According to DFT-HSE06, RbK2OsO4 (100) (space group I-4m2) (15.8 Å film) has a net magnetic moment μ of 0.1 μB per atom.

At the DFT (LDA) level, MnFe2Ni2 (0001) (space group R-3m) (12.0 Å film) shows a net magnetic moment μ of 1.9 μB per atom.

According to r²SCAN+rVV10, CoNi2Zn (100) (space group I4/mmm) (3.5 Å film) has a net magnetic moment μ of 0.8 μB per atom.

According to DFT-PBEsol, a film with its surfaces parallel to the (001) planes of V4Pd5 (about 7 Å thick, with Ni for the outermost Pd) has a net magnetic moment μ of 0.2 μB per atom.

At the AM05 level, MnCuGa (space group P-6m2) shows a net magnetic moment μ of 1.0 μB per atom.

At the DFT-HSE06 level, Pt5Ni (space group P-62m) shows a net magnetic moment μ of 0.6 μB per atom.

According to AM05, PdCrO4 (010) (space group Cmmm) (9.5 Å film) has a net magnetic moment μ of 0.2 μB per atom.

At the BEEF-vdW level, Ca2MnN3 (001) (space group P-1) (17.3 Å film) shows a net magnetic moment μ of 0.2 μB per atom.

At the DFT-HSE06 level, a film with its surfaces parallel to the (100) planes of Fe2Pt2Ni5 (about 12 Å thick (on the ordered crystal's own axes)) shows a net magnetic moment μ of 1.3 μB per atom.

According to PBEsol+SOC, rock-salt neptunium monosulfide (001) (10.8 Å film) has a net magnetic moment μ of 1.6 μB per atom.

According to DFT-HSE06, Co3Si (space group I4/mcm) has a net magnetic moment μ of 1.2 μB per atom.

According to DFT-HSE06, the (11-20) surface of Cr4GeC2As (space group P-6m2) (5.9 Å film) has a net magnetic moment μ of 1.3 μB per atom.

At the PBEsol+SOC level, RhCo3 (311) (space group Pm-3m) (4.3 Å film) shows a net magnetic moment μ of 1.6 μB per atom.

According to HSEsol, a (100) film of NbNi8 (about 11 Å thick ({110} on the underlying cubic axes)) has a net magnetic moment μ of 0.5 μB per atom.

At the DFT-PBEsol level, a sheet of MnPSe4 (space group C2/m) (2 layers) shows a net magnetic moment μ of 0.4 μB per atom.

According to HISS, Fe2Pd5 (space group C2/c) has a net magnetic moment μ of 1.1 μB per atom.

At the DFT-HSE06 level, SrCuO6I (space group P312) shows a net magnetic moment μ of 0.2 μB per atom.

According to N12-SX, Ba2NiN2 (001) (space group I4/mmm) (18.9 Å film) has a net magnetic moment μ of 0.4 μB per atom.

According to DFT-PBEsol, Fe2ZnAl (100) (space group I-4m2) (3.6 Å film) has a net magnetic moment μ of 0.7 μB per atom.

At the DFT-PBEsol level, the (110) surface of CoNi2 (space group C2/c) (10.6 Å film) shows a net magnetic moment μ of 1.0 μB per atom.

According to DFT-PBEsol, a (10-11) film of Cr8Ru5 (about 8 Å thick, with Fe for the outermost Cr) has a net magnetic moment μ of 0.1 μB per atom.

At the AM05 level, RhCo2 (space group P4/nmm) shows a net magnetic moment μ of 1.1 μB per atom.

According to DFT-r2SCAN, FePdP (100) (space group P4/nmm) (5.4 Å film) has a net magnetic moment μ of 0.8 μB per atom.

According to BEEF-vdW, HfMo2Ti2S5Se5 (space group Cm) (remark: doubtful) has a net magnetic moment μ of 0.0 μB per atom.